Computed values

| crystal | system | theory | remark | core-hole screening contribution to the Ga 2p shift with respect to the same atom in the absence of the defect [eV] |
|---|---|---|---|---|
| GaN/Si$_3$N$_4$ heterostructure formed on the polar surfaces of GaN | Ga atom (bonded to 3 N at 1.92 to 1.98 Å; 1.8 Å from the defect's centre; 0.8 Å into the GaN from the interface at the Ga face (0001) of GaN) at an N vacancy (charge 0; spin moment 1 μB; 1.4 Å into the GaN from the interface at the Ga face (0001) of GaN) in a stack | PBEsol ΔSCF on HSE06 geometries | atoms' shifts narrowly missed their lab check; one small model of the interface; includes a move of the unpaired electrons, which photoemission may not show | -0.49 |